* PtSSe, 2D form: GGA-PBE formation energy -0.36 eV per atom
* Sr2ZrNbO6 in P4/mmm, #123, external pressure of 4.5 GPa: GGA-PBE volume 13.6 Å³ per atom
* V12AlSn3 in Pmmm, #47, (100) in-plane biaxial strain of +1.5%: GGA-PBE density of states within about 0.4 eV of the Fermi level 1.262 states/eV per atom, energy relative to the unstrained cell 2.804 meV/atom, mean in-plane stress, positive in tension 2.813 GPa
* Nb3Mo3PtAl in Pmm2, #25, (100) in-plane biaxial strain of -1.5%: GGA-PBEsol density of states within about 0.2 eV of the Fermi level 1.110 states/eV per atom, energy relative to the unstrained cell 11.57 meV/atom, mean in-plane stress, positive in tension -7.438 GPa
* ordered Sc0.25Ga0.25Al0.5N in Cm, #8, ε_biax = +2.4% in the (010) plane, all other strains zero: GGA-PBE mean distance to the nearest neighbour 1.964 Å, shortest distance from Ga to its first shell of neighbours 1.976 Å, longest distance from Ga to its first shell of neighbours 2.086 Å
* Mg3SSeTe in P3m1, #156: GGA-PBE electron effective mass 0.21 electron masses
* Sb2Se2Te, 2D form, in-plane strain: -3%, biaxial: HSE06@PBE calculated smallest direct gap 1.372 eV
* ordered Ga0.5Sc0.5N in R-3m, #166: GGA-PBEsol lattice constant a 3.109 Å, lattice constant c 14.77 Å, density 5.750 g/cm³, mean distance to the nearest neighbour 2.163 Å
* TiWN in P31m, #157, ε_biax = +2.4% in the (0001) plane, all other strains zero: LDA density of states within about 0.2 eV of the Fermi level 0.466 states/eV per atom
* Au3Ag2Sn in C2/m, -1.2% biaxial strain in the (001) plane: GGA-PBEsol density of states within about 0.2 eV of the Fermi level 0.215 states/eV per atom, mean in-plane stress, positive in tension -3.065 GPa
* La3Si2 in P4/mbm, #127: LDA density of states within about 0.2 eV of the Fermi level 1.125 states/eV per atom
* ZrMoN2 in P-6m2: GGA-PBE (remark: doubtful: it includes the strain energy of another functional's geometry) formation energy -0.89 eV per atom
* titanium dioxide(B) in C2/m, #12, uniaxially strained by +3.6% along [001]: GGA-PBE electron effective mass 1.70 electron masses; vs measured: unstrained TiO2 (anatase, I41/amd): electron mass = 1 m_e (single crystal)
* InAlSe3 in P63/mmc, #194: SevenNet-0 (machine-learned potential) elastic constant C11 58.57 GPa, elastic constant C12 68.68 GPa, elastic constant C13 43.48 GPa, elastic constant C33 104.0 GPa, elastic constant C44 19.32 GPa
* ordered Hf0.25Zr0.5Ti0.25Si in Pmm2, #25, external pressure of 3 GPa: SCAN density of states within about 0.2 eV of the Fermi level 0.373 states/eV per atom
* fcc Fe in Fm-3m: GGA-PBEsol (remark: not the ground state) magnetic moment 0.89 μB per atom; vs measured: Fe (fcc, Fm-3m): saturation moment per atom = 2.5 μB (film, metastable fcc, epitaxial, high-spin, lattice constant 3.65 A)
* CuSn5O6 in P4mm, -1.2% biaxial strain in the (001) plane: rev-vdW-DF2 volume 16.9 Å³ per atom
* SiGe in P3m1: HSE calculated smallest direct gap 1.250 eV
* Hg3Se2Te in P3m1, #156: PET-OMat-S (machine-learned potential) formation energy -0.17 eV per atom
* Mn2FeNi in P4/mmm, #123, (100) in-plane biaxial strain of -2.25%: GGA-PBE magnetic moment 1.83 μB per atom
* In3P2Sb in P3m1, -1% biaxial strain in the (0001) plane: GGA-PBEsol lattice constant a 4.250 Å, lattice constant c 10.63 Å, density 5.273 g/cm³, mean distance to the nearest neighbour 2.576 Å, shortest distance from P to its first shell of neighbours 2.528 Å, longest distance from P to its first shell of neighbours 2.579 Å
* YCoPb5 in P4/mmm: r²SCAN magnetic moment 0.18 μB per atom
* WAsI in P-6m2, #187: rev-vdW-DF2 density 9.961 g/cm³, mean distance to the nearest neighbour 2.689 Å, lattice constant a 3.389 Å, lattice constant c 12.93 Å, mean distance from the As site to its 3 nearest neighbours 2.565 Å
* Fe2Ni in P-3m1, #164, (0001) in-plane biaxial strain of -1%: GGA-PBE magnetic moment 1.89 μB per atom